Computed values

Compound & Symmetry & System & Theory & Remark & Result \\
\hline
cubic titanium nitride & Fm-3m & O in an interstitial position, lowest-energy site, O coordinated by 4 Ti and 4 N, relative to gas-phase O₂ & r²SCAN+rVV10 on rescaled r²SCAN geometries & not checked against measurements & solution energy (without zero-point energy) 1.93 eV; solution energy (with zero-point energy from r2SCAN) 2.01 eV \\
a-In₂O₃ & - & In atom (bonded to 5 O at 2.09 to 2.27 Å), sample 2, generated by quenching, no defect introduced & HSE06 on r²SCAN geometries & such values missed their lab check, which had only other elements; a learned potential made the glass & quadrupole coupling C_Q of ¹¹⁵In 135 MHz \\
chlorine at the Σ13 (320) symmetric tilt boundary about the [001] axis in fcc copper & - & substituted for Cu, areal solute concentration 4.34 atoms/nm² & PBEsol + Landauer transport & the same calculation in r2SCAN missed its lab check on pure metals' clean boundaries; the solute changed the boundary's structure; may not be converged & specific resistance added to the clean boundary's 0.754 fΩ m²; specific resistance 0.869 fΩ m²; mean electron reflection probability 50.4 %; Landauer conductance per area 0.5794 ×10¹⁵ S/m² \\
rock salt Al0.75Sc0.25N with Y on 8.33% of the cation sites & - & stress-free, one quasi-random Al32Sc12Y4N48 cell & DFT (PBEsol) & the same calculation in r2SCAN+rVV10 missed its lab check & energy relative to the wurtzite phase 102.4 meV per formula unit \\
splitting of surface-bound C₂H₆ into 2 surface-bound CH₃ fragments on aluminum-terminated RuAl(100) & - & - & harmonic transition-state theory on rev-vdW-DF2 & this method missed its lab check on barriers & log10 of the forward rate constant in s⁻¹ (200 °C) -11.8; log10 of the forward rate constant in s⁻¹ (300 °C) -7.4; log10 of the forward rate constant in s⁻¹ (400 °C) -4.3; log10 of the backward rate constant in s⁻¹ (300 °C, per site at unit coverages) -10.7; log10 of the reaction probability per collision from the gas (300 °C) -19.5 \\
α-cristobalite SiO₂(101) surface with 2.4 OSi(CH3)3 and 2.4 OH groups per nm² & - & F atom (bonded to Hf; one of 4 alike) of intact adsorbed HfF4, surface coverage 0.61 nm⁻² & r²SCAN ΔSCF on r²SCAN+rVV10 geometries & its lab check passed, but had no case like this; one of several forms of this termination & core-level F 1s binding energy (from the vacuum level of the adsorbate-free surface, calibrated to one measured line) 690.17 eV \\
elementary step Ta(NH₃)F₂(ad) → TaF₂(ad) + NH₃(ad) on ε-TaN(10-11) terminated by N atoms & - & - & rev-vdW-DF2 & this method missed its lab check; the barrier may be too low, as DFT didn't follow the whole path & activation barrier from the adsorbed reactant 0.40 eV \\
Mo(110) with a terrace Cl coverage of 5.4 nm⁻² & - & etch step *MoO2 + *Cl → MoO2Cl(g) (the Mo is an adatom, and takes Cl from the terrace), 1.12 nm^2 surface supercell & rev-vdW-DF2//r²SCAN+rVV10 & not checked against measurements; the initial surface has a lower form; the product is barely a minimum & reaction energy (to the adsorbed products, before desorption) 0.10 eV \\
bimolecular oxidative-addition reaction between Co(CO)₂(NO)(g) and Si₂H₆(g) producing Co(SiH₃)₂(CO)₂(NO)(g) & - & - & ωB97M-V//ωB97X-D3(BJ) & spin-contaminated & Eckart tunneling factor at the highest transition state (100 °C) 1; Eckart tunneling factor at the highest transition state (200 °C) 1; Eckart tunneling factor at the highest transition state (300 °C) 1; Eckart tunneling factor at the highest transition state (400 °C) 1 \\
GaF₃(01-12), fivefold site & - & reaction Ga* + F* + SiI4(g) → GaI* + SiFI3(g) at a top Ga atom (originally bonded to 5 F), 2.01 nm^2 surface supercell & r²SCAN+rVV10 & not checked against measurements; a state may be metastable & reaction energy of the ligand's uptake -0.93 eV \\
SiH(NMe2)3 adsorbed on β-Si3N4(0001) with 6.0 F and 6.0 NH per nm² & - & undissociated, 0.67 molecules/nm² & RPBE-D3//r²SCAN+rVV10 & not checked against measurements & adsorption energy (negative if bound) -0.62 eV \\
copper adatom on free-standing single-layer phosphorene & - & - & r²SCAN+rVV10 & such values missed their lab check & transition level above valence band (+1/0) 0.50 eV; transition level below conduction band (+1/0) 0.53 eV; transition level relative to the vacuum level (+1/0) -4.70 eV; transition level above valence band (0/-1) 1.09 eV; transition level below conduction band (0/-1) -0.06 eV; transition level relative to the vacuum level (0/-1) -4.11 eV \\